Crystal  Space group  Case  Functional  Remark  Result
CuMnBr6  No. 12  neutral v_Br defect (site 2 of 2), 24-atom cell, chemical potentials of the pure elements  PET-OMat-S (machine-learned potential)  doubtful: it includes the strain energy of another functional's geometry  defect formation energy 0.3 eV
MgSeO4  I-4  (100) surface, 8.1 Å film  N12-SX  -  VBM depth below vacuum 10.2 eV
Bi3Sb3S4Te5  No. 1  sheet, 2-layer-thick film  HSE06+D3  -  cleaving energy 0.2 J/m2
MgZn4S4Se  No. 44  (100) surface plane, film thickness 7.7 Å  r2SCAN+SOC  doubtful: it includes the strain energy of another functional's geometry  surface energy γ 0.5 J/m2
WRh2Co  -  (100) film, ~8 Å thick ({0001} of the parent hexagonal lattice), outermost Co replaced by Cu  DFT-LDA  -  near-Fermi-level density of states (DOS, window half-width ≈ 0.2 eV) 0.818 states/eV per atom
MgIrP  No. 14  Pt_Ir defect, dopant: Pt, 12.5%  r2SCAN meta-GGA  -  near-Fermi-level density of states (DOS, window half-width ≈ 0.4 eV) 0.210 states/eV per atom
Ta2MoS5Se  -  neutral v_Se defect in a sheet, simulation box of 36 atoms  rev-vdW-DF2  -  near-Fermi-level density of states (DOS, window half-width ≈ 0.4 eV) 0.458 states/eV per atom
Ge5Te6  No. 12  (110) surface plane, film thickness 17.5 Å  r2SCAN meta-GGA  -  surface energy γ 0.1 J/m2
Zr4BTe4  No. 12  (010) surface plane, film thickness 7.5 Å  GGA-PBEsol  -  near-Fermi-level density of states (DOS, window half-width ≈ 0.2 eV) 0.389 states/eV per atom
Y6Ru5Ag  No. 71  -  WC  doubtful: it includes the strain energy of another functional's geometry  E_form -0.3 eV/atom
Y4CSn2  No. 139  neutral v_Y defect (10-fold site), 35-atom cell, chemical potentials of the pure elements  GGA-PBEsol  -  defect formation energy 3.7 eV
InSbSeTe2  No. 166  sheet, 1-layer  r2SCAN+D3(BJ)  -  cleaving energy 0.3 J/m2
Ga2Te2Se  No. 9  -  HSE06 hybrid DFT  -  E_form -0.5 eV/atom
Hg3Zn12S3As2Se10  No. 8  near configuration  HSE06 hybrid DFT  -  calculated energy gap between occupied and unoccupied states 0.000 eV
HfP2O6F2  No. 164  sheet, 2-layer-thick film  MGGAC  -  VBM depth below vacuum 8.7 eV
Ba3Sr2CaO6  No. 5  -  GGA-PBEsol  -  E_form -2.7 eV/atom